Simulation summary

Q: What does GGA-PBEsol give for TiNb2Mo4Ag (C2/m)?
A: The mean atomic volume is 16 A^3/atom.

Q: What does PET-OMat-S (machine-learned potential) give for BaAu4As2 (C2/m)?
A: The mean atomic volume is 25 A^3/atom.